Calculated properties

Compound & Symmetry & System & Method & Remark & Result \\
\hline
ScSi & Cmcm & 0.2 at.% Sc-rich & PBEsol + dilute-defect thermodynamics & the same calculation in r2SCAN missed its lab check on diffusion in compounds; a lower path may exist & effective activation energy at 300 °C of diffusion by the Si vacancy, formation plus migration (along a) 4.52 eV; effective activation energy at 300 °C of diffusion by the Si antisite-vacancy pair, formation plus migration (along a) 11.62 eV; effective activation energy at 300 °C of diffusion by the divacancy, formation plus migration (along a) 5.51 eV \\
monoclinic HfO$_{2}$(001) with 7.6 bridging OH nm⁻² & - & etch step *Hf + *OH + HF(g) + H2O(g) → *Hf-F + H2O(g) + H2O(g) (HF turning OH into H2O, with H2O as the proton's relay), 1.06 nm² slab cell & transition-state theory on rev-vdW-DF2//r2SCAN+rVV10 & not checked against measurements; a lower path may exist; the barrier may be largely the molecule's release from another site; the products lie above the transition state & log10 of the rate constant of crossing the barrier in s⁻¹ (from the adsorbed state, 25 °C) 11.7 \\
bare rutile-phase TiO$_{2}$ (110) substrate & - & surface Ti atom (bonded to 5 O, and to N of the adsorbate; 1.0 Å below the adsorbate-free surface's top heavy atom) beside the adsorbed product of the step Hf(NMe2)4 → Hf(NMe2)3* + NMe2*, coverage 0.87 × 10¹⁴ cm⁻² & r2SCAN+rVV10 & the product may have lower forms & shortest bond length Ti-O 1.95 Å; longest bond length Ti-O 2.30 Å; bond length Ti-N (to the adsorbate) 1.89 Å \\
4H-SiC & - & S-on-Si substitution (S$_{Si}$), 4H polytype, charge -2, on the Si site with 4 C at 1.88 to 1.89 Å, atom: S with 3 C at 1.86 to 2.33 Å, part of the defect & r2SCAN ΔSCF & such values missed their lab check, which had only other elements & core-level S 2p binding-energy shift (relative to S on C's site at charge +2) -3.09 eV; initial-state part of the S 2p shift (relative to S on C's site at charge +2) -2.72 eV; final-state (screening) part of the S 2p shift (relative to S on C's site at charge +2) -0.37 eV \\
low-density amorphous InGaZnO$_{4}$ (5.53 g/cm³) & - & O atom (bonded to 1 In and 2 Ga; 3.68 Å from the defect) at interstitial H (charge -1; as a hydroxyl; nearest metals Zn at 2.5 Å, Ga at 2.6 Å, In at 2.7 Å, Zn at 2.8 Å and Ga at 3.0 Å) & HSE06 on r2SCAN geometries & such values missed their lab check; a learned potential made the glass; the structure isn't a minimum in HSE06; metals trap two of the electrons, and in HSE06 such forms are almost never as stable as charge +1; includes a lasting rearrangement of the glass & quadrupole coupling C_Q of ¹⁷O 5.29 MHz \\
diamond cubic Si & Fd$\bar{3}$m & F–Ge defect pair (F$_{i}$–Ge$_{Si}$), charge -1, atom: Ge with 4 Si at 2.40 to 2.48 Å, part of the defect & r2SCAN ΔSCF & such values missed their lab check; one k-point can split like atoms by about 0.3 eV & core-level Ge 2p binding-energy shift (relative to Ge on Si's site at charge 0) -0.61 eV; initial-state part of the Ge 2p shift (relative to Ge on Si's site at charge 0) -0.59 eV; final-state (screening) part of the Ge 2p shift (relative to Ge on Si's site at charge 0) -0.02 eV \\
Pd5In3 & Pbam & r2SCAN structure, axes c < a < b & PBEsol & - & ballistic conductance per area (across the (001) plane) 0.498 ×10¹⁵ S/m²; ballistic conductance per area (across the (100) plane) 0.450 ×10¹⁵ S/m²; ballistic conductance per area (across the (010) plane) 0.447 ×10¹⁵ S/m²; ballistic conductance per area (across the (110) plane) 0.435 ×10¹⁵ S/m²; ballistic conductance per area (across the (101) plane) 0.475 ×10¹⁵ S/m²; ballistic conductance per area (across the (011) plane) 0.494 ×10¹⁵ S/m² \\
tetragonal (P42/nmc) Hf0.5Zr0.5O2 with Mg on 6.25% of the cation sites and compensating vacancies on 3.12% of the O sites & - & clamped to the polar phase's (001) plane at -2% biaxial strain, in its own lowest orientation, one quasi-random Hf15Zr15Mg2O62 cell & r2SCAN+rVV10 & not checked against measurements; the tetragonal cell is distorted, and is tetragonal only on average & shortest edge of the pseudocubic cell 4.944 Å; middle edge of the pseudocubic cell 5.116 Å; longest edge of the pseudocubic cell 5.173 Å \\
oxidation of the In–As bond in InAs (modeled as the cluster In(OH)$_{2}$(H$_{2}$O)-AsH$_{2}$) by H$_{2}$O$_{2}$ together with H$_{3}$O⁺ in water & - & 3 extra explicit H2O, preassociated etchant at 1 mol/L, multistep oxidation & ωB97M-V/C-PCM//B3LYP-D4 & this method missed its lab check; B3LYP-D4 and ωB97M-V disagree, so the saddle may be misplaced; probably too high, as this functional overestimates saddles with a long O-O bond; the metal has fewer neighbors than in many solids, so may react far more easily than its film; the metal may hold too few waters; ωB97M-V's barriers on metals are below measured ones & Gibbs energy barrier at 25 °C (largest rise from the reactants or any minimum reached first, even off the path) 145.0 kJ/mol; log10 of the Eyring rate per bond in s⁻¹ (25 °C, 1 mol/L of preassociated etchant) -12.6 \\
alpha-Ga2O3 & R-3c & P on Ga's site, charge +2, no free-carrier scattering, 1e20 defects/cm³, averaged over directions & PBEsol (partly with r2SCAN force constants) + T-matrix and Boltzmann transport & the same calculation in r2SCAN missed its lab check on dopants that give free carriers; the defect's scattering is probably a little low & reduction of the lattice thermal conductivity at 300 K 8.0 %; added thermal resistivity at 300 K 5.7 m K/kW \\
addition WOCl$_{4}$(g) + N$_{2}$H$_{4}$(g) → W(NH$_{2}$NH)(OH)Cl$_{4}$(g) & - & - & ωB97M-V//ωB97X-D3(BJ) & not checked against measurements & reaction enthalpy at 298 K -35.3 kJ/mol; Gibbs energy of reaction at 100 °C and 1 bar 29.2 kJ/mol; Gibbs energy of reaction at 200 °C and 1 bar 46.1 kJ/mol; Gibbs energy of reaction at 300 °C and 1 bar 62.8 kJ/mol; Gibbs energy of reaction at 400 °C and 1 bar 79.1 kJ/mol \\
a Si dangling bond (backed by three Si) near the interface of SiO2 on Si0.75Ge0.25(001) strained to Si & - & 0.8 Å into the Si0.75Ge0.25 from interface 2, total charge 0, reaction: Si• + NH3 → Si-NH2 + H & HSE06 & one path at one site in one model; the bonds that change differ from those named; the released atom ends up bonded, not free; not checked against measurements & forward barrier 1.80 eV \\